Formula; Case; Functional; Remark; Stable charge with the Fermi level at the VBM of 4H-SiC [e]; Stable charge with the Fermi level at the CBM of 4H-SiC [e]
S on C's site near the interface of SiO2 on the polar faces of 4H-SiC; 1.2 Å into the 4H-SiC from interface 1, the Si face, (0001), of 4H-SiC against SiO2, at a site bonded to 4 Si; hybrid DFT (HSE06); "one site in one model; shallow levels aren't counted"; 2; 0.00